First-principles data

gas-phase reaction BCl3 + CH3OH → BCl2OCH3 + HCl | ωB97M-V//ωB97X-D3(BJ) | ΔH of reaction at 298 K: -69.7 kJ/mol | Gibbs free energy of reaction at 100 °C and 1 bar: -66.4 kJ/mol | Gibbs free energy of reaction at 200 °C and 1 bar: -65.5 kJ/mol | Gibbs free energy of reaction at 300 °C and 1 bar: -64.6 kJ/mol | Gibbs free energy of reaction at 400 °C and 1 bar: -63.8 kJ/mol
clean tungsten (110) surface, reaction [C5H7O2]* + Mo(PhEt)2 → [C5H7O2]Mo(PhEt)* + PhEt (Mo(PhEt)2 = bis(ethylbenzene)molybdenum) at a full inhibitor layer of acetylacetone (enol) (bound by Hacac → C5H7O2* + ½ H2; 2.7 per nm²), 1.48 nm² of surface per supercell | optB88-vdW//r2SCAN+rVV10 (remark: not checked against measurements; from a constrained structure, not a true saddle; the constraint may raise the top) | transition-state energy relative to the separated reactants: 2.58 eV | E_a from the adsorbed state: 3.52 eV
the gas-phase dissociative ionization e⁻ + Pt(OH)2 → Pt(OH) + OH⁺ + 2 e⁻ | r2SCAN-D4//ωB97X-D3(BJ) (remark: not checked against measurements; a ground state's spin is unsure) | thermochemical threshold at 0 K: 16.68 eV
Σ43 (335)[1-10] symmetric tilt grain boundary in rock-salt ZrN | r²SCAN (remark: not checked against measurements) | γ_GB: 2.296 J m⁻² | ΔV/A: 0.41 Å
zb-Ga0.75Sc0.25N:Al with Al on 33.3% of cation sites, zero stress, one Ga20Al16Sc12N48 special quasirandom structure (SQS) | HSE06 on r2SCAN+rVV10 geometries (remark: not checked against measurements) | valence band offset relative to the wurtzite phase (anion-aligned): -0.11 eV | ΔE_c relative to wurtzite (anion-aligned): -0.29 eV
bimolecular gas-phase exchange Nb(CH3)3Cl2 + AlH3 → NbH(CH3)2Cl2 + AlH2(CH3) | CCSD(T)//ωB97X-D3(BJ) (remark: not checked against measurements; the saddle lies below the separated products; its basis overbinds saddles with such heavy atoms, so the barrier is probably too low) | enthalpy barrier at 298 K with respect to the free reactants on the singlet potential energy surface: -57.0 kJ/mol
initially unpassivated iridium (111) surface with hydrogen adsorbed to an areal density of 7.9 atoms/nm², periodic surface cell, 0.76 nm² in area | r2SCAN+rVV10 (remark: from a provisional projection) | ⟨ICOHP⟩ of intact Ir–Ir back bonds, before modification, surface Ir sites taking up 1 added H: -1.53 eV | average back-bond ICOHP to Ir after surface modification (unbroken bonds, surface Ir with 1 added H): -1.43 eV
HF-assisted Si(NH2)3-N(SiH3)2 + H2O reaction (aqueous Si–N cleavage, silicon nitride cluster model), with 3 extra explicit water molecules and 1 M etchant, via an associative route | PBE0-D3(BJ)/SMD//B3LYP-D4 (remark: this method missed its lab check; the change with temperature is unreliable; probably overstates the barrier, as another protonated group would leave first; ωB97M-V's Si-N barriers are far below those from measured etch rates) | base-10 logarithm of the per-bond Eyring rate in s⁻¹ at 80 °C and an etchant concentration of 1 mol L⁻¹: -0.1
amorphous In-Ga-Zn oxide (In:Ga:Zn = 2:1:1), Ga atom (bonded to 5 O; 2.43 Å from the defect) at an O vacancy holding one H (charge +1; as H on metal; the missing O was bonded to 2 Ga and 1 Zn; nearest metals Ga at 1.9 Å, Zn at 1.9 Å, Ga at 2.4 Å, Ga at 2.4 Å and Ga at 3.4 Å) | r²SCAN (remark: not checked against measurements; a learned potential made the glass; without the cell's charged background, about 0.2 eV higher per unit of positive charge; with the core hole its sign may differ) | initial-state chemical shift of the Ga 1s binding energy from its mean in the defect-free film: -0.12 eV | initial-state contribution to the Ga 1s binding energy shift, referenced to the same atom with no defect present: 0.32 eV
BaAuSn3 [I4mm], r2SCAN structure | HSE | ballistic conductance per unit area across the (001) plane: 0.118 ×10¹⁵ S/m² | ballistic conductance per unit area across the (100) plane: 0.350 ×10¹⁵ S/m² | ballistic conductance per unit area across the (110) plane: 0.344 ×10¹⁵ S/m² | ballistic conductance per unit area across the (101) plane: 0.323 ×10¹⁵ S/m² | ballistic conductance per unit area across the (111) plane: 0.331 ×10¹⁵ S/m²
dimerized Si(100)-(2×1) with one terminal Si-Cl bond per dimer atom, etch step (*Si)2(*SiCl)SnCl + HCl(g) → (*Si)(*SiCl)SnCl2 + *SiH (HCl breaking the Sn-Si back bond; Sn in place of the reacting Si atom), simulation box with 1.18 nm² in-plane area | r2SCAN+rVV10 (remark: this method missed its lab check on barriers; a higher saddle may lie on the way; a lower path may exist) | energy barrier from the adsorbed reactants to the transition state: 1.55 eV | transition-state energy relative to the separated reactants: 1.34 eV | backward activation energy E_a,b: 1.18 eV | overall forward barrier (maximum energy rise between any two states in reaction order): 1.55 eV
H_i defect in amorphous Ga-Zn oxide, cation ratio Ga:Zn = 1:2, number of atoms: 156, sample index: 4 | HSE06 (relaxed in HSE06) + transition-state theory with r2SCAN prefactors (remark: a learned potential made the glass; the activation energy is too high, to judge by measurements) | lg(D / cm² s⁻¹) at 100 °C, Fermi level at E_C, with trapping at charge -1: -18.9 | lg(D / cm² s⁻¹) at 200 °C, Fermi level at E_C, with trapping at charge -1: -15.2 | lg(D / cm² s⁻¹) at 300 °C, Fermi level at E_C, with trapping at charge -1: -12.8 | lg(D / cm² s⁻¹) at 400 °C, Fermi level at E_C, with trapping at charge -1: -11.1
bare TiN(100) surface, reaction [C4H9S]* + WF6 → F* + [C4H9S]WF5 at a full inhibitor layer of butanethiol (bound by BuSH → C4H9S* + ½ H2; 5.6 per nm²), 1.78 nm² of surface per supercell | r2SCAN+rVV10 (remark: not checked against measurements; other bonds change too; the reference layer relaxed to a lower form) | overall reaction energy, separated reactants to separated products: 1.09 eV
gas-phase reaction [Al(NHMe)3]2 → 2 Al(NHMe)3 | a collision-limit estimate on ωB97M-V//PBE0-D3(BJ) (remark: not checked against measurements) | upper bound on log10(k∞/s⁻¹) at 200 °C: -4.2 | upper bound on log10(k∞/s⁻¹) at 300 °C: 0.0 | upper bound on log10(k∞/s⁻¹) at 400 °C: 3.0
free-standing (011) slab of antipolar orthorhombic (Pbca) HfO2 with 7 cation layers, indices based on a 10.0 × 5.2 × 5.0 Å unit cell, bare surfaces | one-shot HSE06 on r2SCAN+rVV10 orbitals and geometries (remark: not checked against measurements; the k-mesh can miss a band edge) | VBM depth below the mean vacuum level of the two faces: 7.49 eV | depth of the conduction band minimum below the vacuum level, averaged over both faces: 1.69 eV | calculated band gap (counting any surface states): 5.8 eV
aqueous complexation reaction [Sc(H2O)7]3+ + NH2OH = [Sc(NH2OH)(H2O)6]3+ + H2O, ligand, in any protonation state: hydroxylamine | LC-ωPBE-D3(BJ)/SMD//B3LYP-D4 with no outer waters (remark: the same calculation in ωB97M-V/SMD missed its lab check; the method's mean absolute error on like measurements is 8.8 log units) | log10 K_assoc at T = 25 °C: 5.0
F on O's site in amorphous InGaZnO4 (cooled at 270 K/ps), charge -1, as a fluoride ion, with two electrons trapped near it, with F bonded to Ga at 1.90 Å, In at 2.32 Å, In at 2.45 Å | r²SCAN (remark: a learned potential made the glass; in a larger cell the conduction band may take its electrons) | highest harmonic wavenumber of the defect with the host atoms frozen: 406 cm-1 | net Bader charge of that fluorine atom: -0.80 e
gas-phase dissociation MnCpF → MnF + Cp | B2GP-PLYP-D3(BJ)//ωB97X-D3(BJ) (remark: not checked against measurements) | bond cleavage energy at 0 K: 3.30 eV
Br-atom loss on electron ionization of gaseous CoCl2Br (products: CoCl2⁺ + Br + 2 e⁻) | PBE0-D3(BJ)//ωB97X-D3(BJ) (remark: not checked against measurements) | thermochemical threshold at 0 K: 11.81 eV
rhombohedral bismuth(III) telluride, arsenic-on-bismuth substitution (As_Bi), under the most favourable growth conditions for the dopant, Δμ_As = 0 eV and Δμ_Bi = -0.66 eV relative to the elemental phases | r2SCAN+rVV10 with HSE06 band edges (remark: the defect may not keep this charge in a larger cell; not checked against measurements) | formation energy at the VBM for charge state -1: 1.34 eV
Hf2Be17 [R-3m], r²SCAN geometry | HSE | ρ₀λ product along a (constant mean free path approximation): 18.3 ×10⁻¹⁶ Ω m² | resistivity–mean free path product for transport along c, constant-λ approximation: 18.2 ×10⁻¹⁶ Ω m² | ρλ product (constant mean free path, from the direction-averaged conductivity): 18.3 ×10⁻¹⁶ Ω m²
reaction MoI* + H* → Mo* + HI* on Mo/N-terminated β-Mo2N(001) | rev-vdW-DF2 (remark: this method missed its lab check; only an estimate, as no saddle converged) | barrier height from the separately adsorbed reactants: 2.30 eV
perovskite SrTiO3 with 4 Ca for Sr in 8 formula units, one quasi-random cell, (001) film clamped to the lattice of SrVO3, space group Pm, pseudocubic axes a ≤ b, single domain at 0 K and fixed strain | r2SCAN+rVV10 with PBEsol's Born charges and ε∞ (remark: this method missed its lab check; the perovskite cell's tilts and polarity may come from its cation order; for one orientation of the dopants; the field probably drives it into or near another form; the cell is polar, so this may be a frozen ferroelectric's response; r2SCAN+rVV10 missed a lab check of how strain shifts anatase's soft mode; omits the quantum motion that keeps real SrTiO3 non-polar) | P_ind normal to the film (E = 1 MV/cm, softer sense): 8.47 μC/cm2 | volumetric energy storage density (ESD) at 1 MV/cm across the film thickness in the softer bias polarity: 4.97 J/cm³
reaction Al(CH3CH(CH2)CH3)2* + TiCpCl3* → Al(CH3CH(CH2)CH3)2Cl* + TiCpCl2* on Al-terminated Al3Ti(110) | harmonic transition-state theory on r2SCAN+rVV10//rev-vdW-DF2 (remark: the same calculation in rev-vdW-DF2 missed its lab check on barriers; may include the slab's own magnetism; the program warned about an electronic state; a lower minimum lies just before the saddle) | log₁₀(k_1/s⁻¹), forward step, per site with θ = 1 for each adsorbed reactant, T = 200 °C: 11.1 | log₁₀(k_1/s⁻¹), forward step, per site with θ = 1 for each adsorbed reactant, T = 300 °C: 11.1 | log₁₀(k_1/s⁻¹), forward step, per site with θ = 1 for each adsorbed reactant, T = 400 °C: 11.1
NH2NH* → NH2N* + H* on Mo(110) | r2SCAN+rVV10//rev-vdW-DF2 (remark: not checked against measurements) | Δ_rE for separately adsorbed species: -0.73 eV
unsupported 8-cation-layer ZrO2 (110) slab cleaved from the monoclinic P21/c phase, H2O adsorbed on both faces, 4 per 39 Å² on each | one-shot HSE06 on r2SCAN+rVV10 orbitals and geometries (remark: the same calculation in r2SCAN+rVV10 missed its lab check) | surface energy (mean of both faces, relative to the crystal and free H2O at 0 K): -0.5 J m⁻² | energy of adsorption on the initially bare film, per H2O (negative when energetically favoured): -1.097 eV
gaseous SnH2(py), name: dihydrido(pyridine)tin | ωB97M-V//ωB97X-D3(BJ) (remark: not checked against measurements) | vertical IE: 7.38 eV | adiabatic ionization energy: 6.83 eV | vertical electron affinity (VEA): 0.21 eV | adiabatic electron affinity E_ea: 0.61 eV | vertical detachment energy (VDE) of the anion: 0.86 eV
polar orthorhombic (Pca21) HfO2 with La on 6.25% of the cation sites and compensating vacancies on 1.56% of the O sites, (001)-oriented film at -1% biaxial strain, single Hf30La2O63 special quasirandom structure | r2SCAN+rVV10 (remark: not checked against measurements) | unit-cell edge length a: 5.211 Å | b-axis length: 4.993 Å | unit-cell parameter c: 5.124 Å
NbReSi [Ima2], relaxed using the r2SCAN functional, c the shortest axis and b the longest | LAK | ballistic conductance per unit area across the (001) plane: 0.152 ×10¹⁵ S/m² | ballistic conductance per unit area across the (100) plane: 0.185 ×10¹⁵ S/m² | ballistic conductance per unit area across the (010) plane: 0.184 ×10¹⁵ S/m² | ballistic conductance per unit area across the (110) plane: 0.188 ×10¹⁵ S/m² | ballistic conductance per unit area across the (101) plane: 0.185 ×10¹⁵ S/m² | ballistic conductance per unit area across the (011) plane: 0.167 ×10¹⁵ S/m²
SiO2 layer on Si(001), Si dangling bond (backed by three Si, a model of the Pb1 centre) with added NH2 near the interface, distance from interface 2 into the Si: 0.7 Å | r²SCAN (remark: one site in one model; this method missed its lab check) | N-H bond length, charge state 0: 1.010 Å | ω_e of the N-H stretch, charge state 0: 3575 cm-1 | N-H stretching-mode wavenumber including anharmonicity, charge state 0: 3429 cm-1 | harmonic N-D bond-stretching wavenumber, charge state q = 0: 2612 cm-1 | anharmonically corrected N-D stretch wavenumber for charge state 0: 2533 cm-1
SrAu3Al2 [Pnma], r2SCAN-relaxed structure, b < c < a | HSE | ballistic conductance per unit area across the (001) plane: 0.331 ×10¹⁵ S/m² | ballistic conductance per unit area across the (100) plane: 0.308 ×10¹⁵ S/m² | ballistic conductance per unit area across the (010) plane: 0.368 ×10¹⁵ S/m² | ballistic conductance per unit area across the (110) plane: 0.360 ×10¹⁵ S/m² | ballistic conductance per unit area across the (101) plane: 0.322 ×10¹⁵ S/m² | ballistic conductance per unit area across the (011) plane: 0.360 ×10¹⁵ S/m²
beryllium- and oxygen-doped cubic rocksalt Al0.67Sc0.33N (2.08% of cation sites and 2.08% of anion sites, respectively), zero stress, one Al31Sc16BeN47O special quasirandom structure (SQS) | r2SCAN+rVV10 | average volume per cation: 18.67 Å^3